DFT results

formula & case & functional & remark & result \\
\hline
a-SiO$_2$ slab with 4.1 surface OH per nm² & reaction OH* + APTES → C9H22NO3Si* + H2O (APTES = (3-aminopropyl)triethoxysilane), lateral cell area 1.45 nm², under 10 Pa of gas & transition-state theory on optB88-vdW//r2SCAN+rVV10 & r2SCAN+rVV10 missed its lab check on sticking probabilities; a lower path may exist; one patch of a glass that a learned potential made; the slab has a lower form; with estimated vibrations & log10 of the rate constant of the reaction from the adsorbed state in s⁻¹ (250 °C) -2.5 \\
clean Cu(111) surface & reaction [C4H9S]* + Hf(NEtMe)4 → NEtMe* + [C4H9S]Hf(NEtMe)3* (Hf(NEtMe)4 = tetrakis(ethylmethylamido)hafnium) at a full inhibitor layer of butanethiol (bound by BuSH → C4H9S* + ½ H2; 6.1 per nm²), less one molecule per cell,, lateral cell area 1.48 nm², under 10 Pa of gas & transition-state theory on rev-vdW-DF2//r2SCAN+rVV10 & not checked against measurements; a higher saddle may lie on the way; a surface atom is drawn up, over an unknown barrier; an inhibitor lifts off the surface, over an unknown barrier; an unconfirmed saddle; with estimated vibrations & log10 of the rate constant of the reaction from the adsorbed state in s⁻¹ (250 °C) -7.5 \\
a-Si$_3$N$_4$ with 4.3 NH$_2$/nm² and 4.3 NH/nm² & reaction N-[C2H6ClSi]* + Hf(NMe2)4 → N-Hf(NMe2)3* + [C2H6ClSi]NMe2 (Hf(NMe2)4 = tetrakis(dimethylamido)hafnium) at a full inhibitor layer of dichlorodimethylsilane (bound by SiMe2Cl2 + H* → SiC2H6Cl* + HCl; 2.6 per nm²), less one molecule per cell,, lateral cell area 1.16 nm², under 10 Pa of gas & transition-state theory on rev-vdW-DF2//r2SCAN+rVV10 & not checked against measurements; a higher saddle may lie on the way; an unconfirmed saddle; its edge-sharing tetrahedra may be unusually reactive; one patch of a glass that a learned potential made; the slab has a lower form; with estimated vibrations & log10 of the rate constant of the reaction from the adsorbed state in s⁻¹ (250 °C) -19.8 \\
clean TiN(100) & reaction MoF6 → MoF6* (between the inhibitors) at a full inhibitor layer of aniline (bound by aniline → C6H6N* + ½ H2; 4.5 per nm²), lateral cell area 1.78 nm², under 10 Pa of gas & transition-state theory on optB88-vdW//r2SCAN+rVV10 & not checked against measurements; from a constrained structure, not a true saddle; the adsorbed precursor is ionized, so this holds only at about one per cell; the top may be a constrained point on the way into the layer; with estimated vibrations & log10 of the rate constant of the reaction from the adsorbed state in s⁻¹ (400 °C) 0.5 \\
clean W(110) surface & reaction SiMe3(NHSiMe3) → Si2C5H16N* + CH3* (SiMe3(NHSiMe3) = hexamethyldisilazane), lateral cell area 1.13 nm², under 10 Pa of gas & transition-state theory on rev-vdW-DF2//r2SCAN+rVV10 & this method missed its lab check on sticking probabilities; with estimated vibrations & log10 of the rate constant of the reaction from the adsorbed state in s⁻¹ (250 °C) 7.7 \\
a-HfO$_2$ slab with 6.7 surface OH per nm² & reaction O-H* + HfI4 → O-HfI3* + HI at a full inhibitor layer of ethanol (bound by EtOH + OH* → C2H5O* + H2O; 5.9 per nm²), lateral cell area 1.19 nm², under 10 Pa of gas & transition-state theory on ωB97M-V//r2SCAN+rVV10 & not checked against measurements; a lower path may exist; an unconfirmed saddle; one patch of a glass that a learned potential made; with estimated vibrations & log10 of the rate constant of the reaction from the adsorbed state in s⁻¹ (250 °C) 9.4 \\
clean Mo(110) surface & reaction MoOCl4 → MoOCl3* + Cl* at a full inhibitor layer of butanal (bound by butanal → C4H7O* + ½ H2; 5.9 per nm²), lateral cell area 1.54 nm², under 10 Pa of gas & transition-state theory on optB88-vdW//r2SCAN+rVV10 & not checked against measurements; an unconfirmed saddle; each molecule is taken to wait as the bound ion; the adsorbed precursor is ionized, so this holds only at about one per cell; the inhibitors move aside, over an unknown barrier; with estimated vibrations & log10 of the rate constant of the reaction from the adsorbed state in s⁻¹ (400 °C) -3.2 \\
clean Ru(0001) surface & reaction HfCp2Cl2 → Hf(C5H5)2Cl* + Cl* (HfCp2Cl2 = dichlorobis(cyclopentadienyl)hafnium) at a full inhibitor layer of acetylacetone (enol) (bound by Hacac → C5H7O2* + ½ H2; 2.5 per nm²), lateral cell area 1.57 nm², under 10 Pa of gas & transition-state theory on rev-vdW-DF2//r2SCAN+rVV10 & not checked against measurements; from a constrained structure, not a true saddle; the inhibitors move aside, over an unknown barrier; the top may be a constrained point on the way into the layer; with estimated vibrations & log10 of the rate constant of the reaction from the adsorbed state in s⁻¹ (250 °C) 3.8 \\
a-Al$_2$O$_3$ slab with 7.2 surface OH per nm² & reaction O-[C10H23Si]* + MoCl5 → O-MoCl4* + [C10H23Si]Cl at a full inhibitor layer of (dimethylamino)dimethyl(octyl)silane (bound by SiMe2(nOct)(NMe2) + H* → SiC10H23* + C2H7N; 2.7 per nm²), less one molecule per cell,, lateral cell area 1.11 nm², under 10 Pa of gas & transition-state theory on rev-vdW-DF2//r2SCAN+rVV10 & not checked against measurements; an unconfirmed saddle; energies may be too low, as the slab itself rearranged; one patch of a glass that a learned potential made; the slab has a lower form; with estimated vibrations & log10 of the rate constant of the reaction from the adsorbed state in s⁻¹ (400 °C) 3.8 \\